{"compound": "Re solute at the Σ3 (112)[1-10] STGB in fcc Cu", "system": "one segregated atom for every 0.63 nm² of boundary", "method": "DFT (r2SCAN)", "remark": "this method missed its lab check", "energy change on moving the solute from a substitutional site in bulk Cu to the most stable segregation site [eV]": -0.15}